Simulation summary

the gas-phase ligand exchange AlH(CH3)2 + SnCl4 → AlH(CH3)Cl + Sn(CH3)Cl3 / PBE0-D3(BJ)//ωB97X-D3(BJ) (remark: not checked against measurements) / 298 K reaction enthalpy -100.6 kJ/mol
reaction Si3H8* → SiH3SiHSiH3* + H* on Si-terminated IrSi(011) (axes b < a < c) precovered with 2.5 CH2CHCH2 per nm², supercell area of 1.57 nm² / RPBE//rev-vdW-DF2 (remark: it may split as it lands; the layer rearranges into a higher form than its reference, and a lower one may exist; the reactant is unbound in this method, so this means little) / forward barrier E$_{a}$,fwd, referenced to the adsorbed reactant 1.67 eV
a-In–Ga–Zn–O with cation ratio In:Ga:Zn = 1:3:6, O atom (neighbours Ga at 1.80 Å (which has 4 O), Zn at 1.91 Å (4 O), Zn at 1.92 Å (4 O)), defect-free, melt-quenched sample 6, broadened by 1 eV, energy scale aligned to the experimental peak of ZnO / LAK with a full core hole on r2SCAN geometries (remark: not checked against measurements; a learned potential made the glass) / O K-edge absorption intensity at the top of peak 1 of 4 (as a cross section) 1.11 Mb / O K-edge XANES peak height (absolute cross section, 2nd of 4 peaks) 0.95 Mb / peak absorption cross section σ$_{peak}$ at the oxygen K edge (3rd peak out of 4) 0.54 Mb / σ$_{peak}$ (O K-edge, peak 4 of 4) 0.52 Mb
In-Zn-O in the amorphous phase (In:Zn at. ratio 1:2), O atom (bonded to 1 In and 3 Zn; 2.72 Å from the defect) at an O vacancy holding one H (charge +1; as H on metal; the missing O was bonded to 1 In and 3 Zn; nearest metals Zn at 1.7 Å, In at 1.9 Å, Zn at 2.2 Å, Zn at 2.7 Å and In at 3.3 Å) / r²SCAN (remark: such values missed their lab check; a learned potential made the glass) / ¹⁷O quadrupole coupling C_Q (eQV_zz/h) -3.57 MHz / η$_{Q}$ 0.85
adsorbed SiH$_{2}$I$_{2}$ → adsorbed SiHI$_{2}$ + adsorbed H on Ni/Si-terminated NiSi(111) bearing 1.3 iPr-amd ligands per nm², 1.54 nm² cell, iPr-amd: N,N'-diisopropylacetamidinate / RPBE//rev-vdW-DF2 / E$_{a}$ of the reverse step, with the products adsorbed apart as the reference 1.30 eV
monoclinic zirconium dioxide, vanadium at the Zr position, charge +2, spin 1/2, about C1 symmetry, nucleus: O with 1 V at 1.71 Å and 2 Zr at 2.28 to 2.45 Å, 2.6 Å from the atom with the most spin / HSE (remark: a lower, rearranged state exists) / p-projected spin magnetization within the atom's PAW sphere 0.021 electrons
α-cristobalite SiO2(101) with 4.9 F per nm², ligand transfer F* + Si(CH3)3(OCH3) → OCH3* + SiF(CH3)3, which hands OCH3 to a top Si atom (originally bonded to 3 O and 1 F), 1.63 nm² cell / rev-vdW-DF2//r2SCAN+rVV10 (remark: not checked against measurements) / adsorption energy of the unreacted molecule (negative = exothermic) -0.38 eV / overall reaction energy, separated reactants to separated products -0.27 eV / energy of reaction from the isolated reactants to the adsorbed products, without desorption -0.54 eV / desorption energy of the product molecule 0.26 eV
zinc-blende SiGe (F$\bar{4}$3m), Fe at the Si position, an ordered alloy, charge -1, spin 5/2, about Td symmetry, nucleus: Si with 4 Ge at 2.39 to 2.40 Å, 3.93 Å from the atom with the most spin, mean of 12 alike / r2SCAN on HSE06 geometries (remark: the ground state is unsure) / spin-up minus spin-down electron count in the atom's Voronoi cell 0.032 electrons
a single Zn adatom at an A step (with a square microfacet) of Ag(111) / r2SCAN+rVV10 / relative energy of the lower-edge step site (terrace = 0) -0.528 eV
Si(001)/SiO$_{2}$/Hf$_{0.5}$Zr$_{0.5}$O$_{2}$ stack, O vacancy (charge +2; 2.8 Å into the amorphous Hf0.5Zr0.5O2 from the SiO2/Hf0.5Zr0.5O2 interface nearest the channel's lower face; nearest its centre are O at 0.2 Å, Zr at 2.1 Å and Hf at 2.2 Å) in a stack / PBEsol on HSE06 geometries (remark: atoms' shifts narrowly missed their lab check; one small model of the interface; atoms move off their sites; the defect has rebonded away from its first site) / defect-induced O 1s core-level binding-energy shift without final-state effects, for an individual atom 2.6 Å from the defect centre 0.13 eV / defect-induced O 1s core-level binding-energy shift without final-state effects, for an individual atom 2.7 Å from the defect centre 0.73 eV / defect-induced O 1s core-level binding-energy shift without final-state effects, for an individual atom 2.8 Å from the defect centre 0.29 eV / defect-induced O 1s core-level binding-energy shift without final-state effects, for an individual atom 2.9 Å from the defect centre 0.20 eV / defect-induced O 1s core-level binding-energy shift without final-state effects, for an individual atom 3.2 Å from the defect centre 0.49 eV / defect-induced O 1s core-level binding-energy shift without final-state effects, for an individual atom 3.3 Å from the defect centre 0.55 eV
NH$_{2}$/NH-terminated β-Si$_{3}$N$_{4}$(0001) (6.0 and 6.0 nm⁻², respectively), reaction N-H* + AlH3(NEtMe2) → N-AlH2(NEtMe2)* + H2 (first ligand exchange), cell area 1.50 nm² / HSE06-D3(BJ)//r2SCAN+rVV10 with a CCSD(T) cluster correction (remark: r2SCAN+rVV10 missed its lab check on barriers) / reaction barrier with respect to the adsorbed initial state 1.21 eV / transition state energy E$_{TS}$ referenced to the non-interacting reactants 0.37 eV / ΔE‡_rev (adsorbed products → TS) 1.29 eV
2H-molybdenum disulphide (P6$_{3}$/mmc), N at the S position, 2H polytype, at the measured lattice, charge -1, C3v symmetry, local vibrational mode: the 2nd highest of 3, 2-fold degenerate / RPBE / harmonic frequency 539 cm^-1
InAlP2 (P-4m2), Y on Al's site / HSE / only thermodynamically stable charge state 0.00 e
Pca2₁ HfO$_{2}$ with 12.5% Y on cation sites, compensated by vacancies on 3.12% of O sites, (001) thin film, in-plane biaxial strain +2%, one Hf$_{28}$Y$_{4}$O$_{62}$ quasirandom supercell, homogeneous ferroelectric switching along the Pbcm path in which O²⁻ penetrates the cation planes / GGA-PBEsol (remark: the same calculation in r2SCAN+rVV10 missed its lab check; real films switch at far lower fields) / intrinsic coercive field from the maximum slope of the switching path, forward 17.0 MV/cm / E$_{c}$ (intrinsic, max. path slope, backward) 26.8 MV/cm
near-interface O interstitial in SiO$_{2}$/Si(110), 9.3 Å into the Si from interface 1, bonded to 2 Si at charge 0, Fermi level at the VBM of Si, against O2 molecules / r²SCAN (remark: one site in one model; not checked against measurements) / defect formation energy in charge state 0 -2.75 eV
Si (silicon) (Fd$\bar{3}$m), tungsten on the silicon site at the undissociated screw dislocation, Burgers vector 1/2⟨110⟩, line along ⟨110⟩, core structure: glide set, reconstructed with a double period, one defect per 15.4 Å of line / HSE06 on r2SCAN geometries (remark: the same calculation in r2SCAN missed its lab check) / dislocation binding energy of the defect with charge 0, positive if attractive 1.06 eV / dislocation binding energy of the defect with charge -1, positive if attractive 1.26 eV
single N atom inserted into amorphous Ir$_{45}$Ta$_{55}$, one periodic cell, energetically preferred site, d(Ta) = 2.07, 2.08, 2.16, 2.21, 2.29, 2.42 Å, ZPE-uncorrected / PBEsol on rescaled r2SCAN geometries (remark: not checked against measurements; a learned potential made the glass) / solution energy E$_{sol}$ at the lowest-energy site (per atom, referenced to N$_{2}$ gas) -2.29 eV
a-In–Ga–Zn–O with cation ratio In:Ga:Zn = 4:2:3, O atom (neighbours In at 2.08 Å (which has 5 O), Zn at 2.17 Å (4 O), In at 2.17 Å (5 O), In at 2.23 Å (6 O); 2.51 Å from the defect) at an O vacancy (charge 0; the missing O was bonded to 1 In, 1 Ga and 2 Zn; nearest metals Ga at 1.5 Å, Zn at 1.7 Å, Zn at 2.1 Å, In at 2.4 Å and Zn at 3.4 Å) / LAK on r2SCAN geometries (remark: such values missed their lab check; a learned potential made the glass; the sign means little, as η is near 1) / ¹⁷O quadrupole coupling C_Q (eQV_zz/h) 2.04 MHz / η$_{Q}$ 0.93
Ga-Zn-O in the amorphous phase (Ga:Zn at. ratio 1:1), O vacancy holding one H (charge 0; with one electron trapped on metals) / LAK on r2SCAN geometries (remark: not checked against measurements; a learned potential made the glass; such forms are almost never the stable ones; some sites may ionize in a larger cell; some sites aren't minima in HSE06) / average overall EPR linewidth (standard deviation) from In, Ga and H hyperfine interactions for 33 sites 74.6 mT / standard deviation σ of the entire electron paramagnetic resonance spectrum due to indium, gallium and hydrogen hyperfine splittings, smallest of 33 sites 1.8 mT / greatest overall electron spin resonance rms line width due to In, Ga and H hyperfine structure among 33 sites 181.2 mT / 1σ spread of ΔB$_{rms}$ for the full ESR pattern from In, Ga and H hyperfine splittings (33 sites) 52.8 mT
the reaction cyclo[CH2CHCHCH2CHCHCHCH]* → cyclo[CCH2CHCHCHCHCH2CH]* + H* on Al/Cu-terminated θ-CuAl2(101) / harmonic transition-state theory on optB88-vdW//rev-vdW-DF2 (remark: the same calculation in rev-vdW-DF2 missed its lab check on barriers) / log10 of the fraction of gas-phase collisions with the surface that lead to reaction at 300 °C -5.7
an O vacancy near the interface of amorphous Al2O3 on bixbyite In2O3(001), 3.1 Å into the amorphous Al2O3 from interface 2, at a site bonded to 3 Al, Fermi level at the VBM of bixbyite In2O3, against O2 molecules / HSE (remark: one site in one model; not checked against measurements) / defect formation energy in charge state +1 2.85 eV / defect formation energy in charge state 0 6.17 eV
a-In–Ga–Zn–O with cation ratio In:Ga:Zn = 2:1:3, In atom (neighbours O at 2.08, 2.10, 2.15, 2.23, 2.25 and 2.43 Å; nearest metal Zn at 2.83 Å; 2.58 Å from the defect) at interstitial H (charge +1; as a hydroxyl; nearest metals In at 2.6 Å, Ga at 2.6 Å, In at 2.7 Å, In at 3.1 Å and In at 3.2 Å) / r2SCAN ΔSCF (remark: not checked against measurements; a learned potential made the glass; includes a lasting rearrangement of the glass; without the cell's charged background, about 0.2 eV higher per unit of positive charge) / E$_{B}$(In 3d) − ⟨E$_{B}$(In 3d, defect-free film)⟩ 0.05 eV
gaseous SnHCl, name: chlorohydridotin / G0W0@ωB97X-D3(BJ)//ωB97X-D3(BJ) (remark: not checked against measurements) / binding energy of occupied level 2 counted down from the HOMO, degenerate levels counted once 11.5 eV / binding energy of occupied level 3 counted down from the HOMO, degenerate levels counted once 12.2 eV / binding energy of occupied level 4 counted down from the HOMO, degenerate levels counted once 16.0 eV / binding energy of occupied level 5 counted down from the HOMO, degenerate levels counted once 24.3 eV
gas-phase reaction Cr(CO)5(CNMe) → Cr(CO)4(CNMe) + CO, CNMe: methyl isocyanide / a collision-limit estimate on r2SCAN-D4//PBE0-D3(BJ) (remark: not checked against measurements) / upper bound on log10(k∞/s⁻¹) at 200 °C -1.7 / upper bound on log10(k∞/s⁻¹) at 300 °C 1.9 / upper bound on log10(k∞/s⁻¹) at 400 °C 4.4